Computed values

Formula	Symmetry	Theory	Remark	Energy of formation [eV per atom]
RbAgTe (rubidium silver telluride)	P6_3/mmc, #194	vdW-DF3-opt1	doubtful: it includes the strain energy of another functional's geometry	-0.65